Computed values

When the reaction O-AlBr2* + NH3 → O-AlBr(NH2)* + HBr (co-reactant's ligand exchange; following O-H* + AlBr3 → O-AlBr2* + HBr; the grafted Al is bonded to one O and one OH of the surface) on (101) face of α-cristobalite (SiO2) bearing 4.9 single silanols (≡Si–OH) per square nanometre (1.63 nm² supercell) is calculated with HSE06-D3(BJ)//r2SCAN+rVV10 (remark: the saddle covers only part of the step; the saddle may be that of another motion), the theoretical thin-slab band gap including surface states at the transition state is 5.38 eV.
We ran HSE06-D3(BJ)//r2SCAN+rVV10 on the reaction OH* + AcOH → OAc* + H2O (surface group's replacement) on amorphous InGaZnO4 with a surface OH density of 6.9 nm⁻² (1.16 nm² supercell) (remark: one patch of a glass that a learned potential made) and found that its theoretical thin-slab E_g including surface states prior to reaction is 3.01 eV, its highest occupied level of the slab relative to the vacuum level before the reaction is -6.69 eV, its energy of the slab's lowest unoccupied state relative to the vacuum level before reaction is -3.68 eV, its theoretical thin-slab band gap including surface states at the transition state is 3.01 eV, its theoretical HOMO–LUMO gap of the thin slab after reaction (including surface states, any gaseous by-product removed) is 2.96 eV and its E_HOMO (slab, vs. vacuum, after reaction, any gas product removed) is -6.44 eV.
We ran HSE06-D3(BJ)//r2SCAN+rVV10 on the reaction SiH2Cl2 → SiH2Cl* + Cl* (dissociative adsorption) on Si(100) p(2×2) with buckled dimers and no adsorbates (1.18 nm² supercell) (remark: its k-points omit Γ, so the gap may be too wide) and found that its theoretical thin-slab E_g including surface states prior to reaction is 0.80 eV, its highest occupied level of the slab relative to the vacuum level before the reaction is -5.50 eV, its energy of the slab's lowest unoccupied state relative to the vacuum level before reaction is -4.70 eV, its theoretical thin-slab band gap including surface states at the transition state is 0.96 eV and its theoretical thin-slab E_g including surface states in the adsorbed-product state is 0.99 eV.
When the etch step (*Ge)2(*SiH)Ge• + Br2(g) → (*Ge)2(*SiH)GeBr + Br(g) (the dangling bond taking Br from Br2) on Si0.5Ge0.5(100)-(2×1), with one H on each dimer atom (1.22 nm² cell) is calculated with HSE06-D3(BJ)//r2SCAN+rVV10 (remark: its k-points omit Γ, so the gap may be too wide; one random arrangement of the alloy), the theoretical E_g of the thin slab before reaction, surface states included is 1.24 eV, the highest occupied level of the slab relative to the vacuum level before reaction is -5.15 eV and the slab LUMO energy vs. vacuum before the reaction step is -3.92 eV.
When the etch step (*N)SiF3 + HF(g) + NH3(g) → *NH + NH3(g) + SiF4(g) (HF breaking the last Si-N back bond, with NH3 as the proton's relay; once the site has reacted with 2 HF) on amorphous Si3N4 substrate covered with NH2 at 4.3 per nm² and NH at 4.3 per nm² (Si site, reactant r(Si-F) = 1.57, 1.58, 1.59 Å and r(Si-N) = 1.68 Å, rupture of the 1.68 Å bond, A_cell = 1.16 nm²) is calculated with HSE06-D3(BJ)//r2SCAN+rVV10 (remark: its edge-sharing tetrahedra may be unusually reactive; one patch of a glass that a learned potential made; one site of one small amorphous model; the reference surface relaxed to a lower form; the surface is metastable, as it has a lower form), the theoretical HOMO–LUMO gap of the thin slab after the step (including surface states, any gaseous product removed) is 4.64 eV, the highest occupied eigenvalue of the reacted slab, referenced to the vacuum level, with no gas-phase products present is -5.45 eV and the position of the slab's lowest empty electronic level after the step and loss of any gaseous product (vacuum level set to zero) is -0.81 eV.